DFT results

Calculations on the (010) surface of ZnAl2SiN4 (space group Pc) with r2SCAN yield an ionization potential of 5.4 eV.

Calculations on the (112) surface of Ca5Zn3Ge4O16 (space group P-1) with r2SCAN yield an ionization potential of 6.2 eV.

With r2SCAN, we obtain for the (001) face of Ti2O3F2 (space group Cmmm) an ionization potential of 9.0 eV.

With r2SCAN+rVV10, we obtain for the (001) face of HgCuTeBr (space group Pmma) an ionization potential of 5.5 eV.

With r2SCAN+D4, we obtain for the (0001) surface of Bi2Te3 (space group P-3m1) an ionization potential of 5.6 eV. In the lab, Bi2Te3 (R-3m) shows an ionisation energy of 5.3 eV (photoemission threshold).

Calculations on the (011) face of trimanganese bis(orthophosphate) (space group P21/c) with r2SCAN+U yield an ionization potential of 6.3 eV.

With r2SCAN+rVV10, we obtain for the (001) face of silicon ditelluride (space group P21/c) an ionization potential of 5.2 eV.

Calculations on the (0001) surface of PbSb2O6-type CaSb2O6 (space group P-31m) with r2SCAN yield an ionization potential of 5.7 eV.

Calculations on the (010) surface of PbSm2ZrO7 (space group P2/c) with r2SCAN (remark: 4f levels left out) yield an ionization potential of 6.0 eV.

With r2SCAN, we obtain for the (100) face of W2ZrN4 (space group Pbcn) an ionization potential of 2.5 eV.

With r2SCAN+rVV10, we obtain for the (0001) surface of CsTa3O6 (space group R-3) an ionization potential of 1.9 eV.

Calculations on the (110) face of Ra2P2S6 (space group P21/c) with r2SCAN yield an ionization potential of 5.7 eV.

With r2SCAN+rVV10, we obtain for the (102) surface of Be2GeSiP4 (space group I-42m) an ionization potential of 5.7 eV.

With r2SCAN+rVV10, we obtain for the (100) surface of zircon-type LuVO4 (space group I41/amd) an ionization potential of 7.7 eV.

Calculations on the (010) face of Sb2TeSe2 (space group P21/c) with r2SCAN+rVV10 yield an ionization potential of 5.2 eV.

With r2SCAN, we obtain for the (10-10) face of AlBe3CuO5 (space group P63mc) an ionization potential of 4.3 eV.